| formula | space group | theory | result |
|---|---|---|---|
| Zr4CON2 | #10 | DFT (r2SCAN) | interband ε2 (3 eV) 3.5; interband ε2 (5 eV) 4.6 |
| YHf2P3 | #164 | DFT (r2SCAN) | interband ε2 (3 eV) 9.6; interband ε2 (5 eV) 9.8 |
| Pt4Sn5 | #194 | DFT (r2SCAN) | interband ε2 (0.5 eV) 47; interband ε2 (0.75 eV) 42; interband ε2 (1 eV) 32; interband ε2 (1.25 eV) 22; interband ε2 (1.5 eV) 19; interband ε2 (2 eV) 15 |
| Hf4SnGeN2 | #187 | DFT (r2SCAN) | interband ε2 (3 eV) 15; interband ε2 (5 eV) 7.7 |
| LaRuPd2Ga4 | #166 | DFT (r2SCAN) | interband ε2 (3 eV) 11; interband ε2 (5 eV) 9.2 |
| Y2NiCu3Ga4 | #115 | DFT (r2SCAN) | interband ε2 (3 eV) 8.4; interband ε2 (5 eV) 8.2 |
| CaCoSi | #129 | r2SCAN+rVV10 | interband ε2 (0.5 eV) 24; interband ε2 (0.75 eV) 22; interband ε2 (1 eV) 18; interband ε2 (1.25 eV) 18; interband ε2 (1.5 eV) 15; interband ε2 (2 eV) 11 |
| LaScZn | #129 | DFT (r2SCAN) | interband ε2 (3 eV) 9.6; interband ε2 (5 eV) 4.8 |
| Sc2CuGa2 | C2/m | DFT (r2SCAN) | interband ε2 (0.5 eV) 53; interband ε2 (0.75 eV) 52; interband ε2 (1 eV) 40; interband ε2 (1.25 eV) 31; interband ε2 (1.5 eV) 21; interband ε2 (2 eV) 13 |
| YNi4CuSn2 | #166 | DFT (r2SCAN) | interband ε2 (3 eV) 6.4; interband ε2 (5 eV) 7.6 |
| Fr2MnI6 | #225 | r2SCAN+U+rVV10 | interband ε2 (0.5 eV) 20; interband ε2 (0.75 eV) 14; interband ε2 (1 eV) 3.9; interband ε2 (1.25 eV) 1.3; interband ε2 (1.5 eV) 0.88; interband ε2 (2 eV) 0.29 |
| SrMg2AuZn | I4mm | DFT (r2SCAN) | interband ε2 (0.5 eV) 63; interband ε2 (0.75 eV) 45; interband ε2 (1 eV) 24; interband ε2 (1.25 eV) 17; interband ε2 (1.5 eV) 16; interband ε2 (2 eV) 9.9 |
| La3Y2Mg | #123 | DFT (r2SCAN) | interband ε2 (3 eV) 9.6; interband ε2 (5 eV) 3.3 |
| ZrPdAl | #189 | DFT (r2SCAN) | interband ε2 (3 eV) 13; interband ε2 (5 eV) 11 |
| Y2Au3Zn2 | #63 | DFT (r2SCAN) | interband ε2 (0.5 eV) 100; interband ε2 (0.75 eV) 65; interband ε2 (1 eV) 50; interband ε2 (1.25 eV) 39; interband ε2 (1.5 eV) 25; interband ε2 (2 eV) 12 |
| Mg3Rh3Ga2B | #189 | DFT (r2SCAN) | interband ε2 (3 eV) 18; interband ε2 (5 eV) 6.8 |
| TiIr3B4 | P63/m | DFT (r2SCAN) | interband ε2 (3 eV) 23; interband ε2 (5 eV) 12 |
| GdCu2Zn3 | #191 | DFT (r2SCAN) | interband ε2 (3 eV) 7.3; interband ε2 (5 eV) 7.8 |
| CaLaPdAg | #216 | DFT (r2SCAN) | interband ε2 (0.5 eV) 75; interband ε2 (0.75 eV) 34; interband ε2 (1 eV) 12; interband ε2 (1.25 eV) 6.5; interband ε2 (1.5 eV) 9.0; interband ε2 (2 eV) 14 |
| Ca8MgCu2 | #12 | DFT (r2SCAN) | interband ε2 (3 eV) 2.7; interband ε2 (5 eV) 2.7 |
| La4Ru2Zn3 | #12 | DFT (r2SCAN) | interband ε2 (0.5 eV) 59; interband ε2 (0.75 eV) 39; interband ε2 (1 eV) 29; interband ε2 (1.25 eV) 25; interband ε2 (1.5 eV) 21; interband ε2 (2 eV) 19 |
| La4CuZn3 | #123 | DFT (r2SCAN) | interband ε2 (3 eV) 7.7; interband ε2 (5 eV) 6.9 |
| YSc2Al | #71 | DFT (r2SCAN) | interband ε2 (0.5 eV) 44; interband ε2 (0.75 eV) 33; interband ε2 (1 eV) 28; interband ε2 (1.25 eV) 24; interband ε2 (1.5 eV) 23; interband ε2 (2 eV) 20 |
| Ag2GaAl3 | P21/m | DFT (r2SCAN) | interband ε2 (3 eV) 15; interband ε2 (5 eV) 2.9 |
| Sc2HfIr3Ge3 | #38 | DFT (r2SCAN) | interband ε2 (0.5 eV) 23; interband ε2 (0.75 eV) 20; interband ε2 (1 eV) 17; interband ε2 (1.25 eV) 16; interband ε2 (1.5 eV) 15; interband ε2 (2 eV) 18 |
| OsO2 | #136 | DFT (r2SCAN) | interband ε2 (0.5 eV) 52; interband ε2 (0.75 eV) 32; interband ε2 (1 eV) 24; interband ε2 (1.25 eV) 24; interband ε2 (1.5 eV) 18; interband ε2 (2 eV) 3.4 |
| Fe5Si | #123 | DFT (r2SCAN) | interband ε2 (0.5 eV) 67; interband ε2 (0.75 eV) 58; interband ε2 (1 eV) 36; interband ε2 (1.25 eV) 30; interband ε2 (1.5 eV) 27; interband ε2 (2 eV) 19 |
| Sr2PdGa5 | #63 | DFT (r2SCAN) | interband ε2 (3 eV) 13; interband ε2 (5 eV) 5.2 |
| RhIrCuGa | F-43m | DFT (r2SCAN) | interband ε2 (0.5 eV) 34; interband ε2 (0.75 eV) 41; interband ε2 (1 eV) 27; interband ε2 (1.25 eV) 17; interband ε2 (1.5 eV) 13; interband ε2 (2 eV) 18 |
| Ir2ZnIn | P4/mmm | DFT (r2SCAN) | interband ε2 (0.5 eV) 24; interband ε2 (0.75 eV) 20; interband ε2 (1 eV) 13; interband ε2 (1.25 eV) 13; interband ε2 (1.5 eV) 16; interband ε2 (2 eV) 16 |
| HfZrSi2 | #38 | DFT (r2SCAN) | interband ε2 (0.5 eV) 53; interband ε2 (0.75 eV) 47; interband ε2 (1 eV) 38; interband ε2 (1.25 eV) 29; interband ε2 (1.5 eV) 23; interband ε2 (2 eV) 17 |
| Rh4Pb5 | #69 | DFT (r2SCAN) | interband ε2 (3 eV) 17; interband ε2 (5 eV) 8.8 |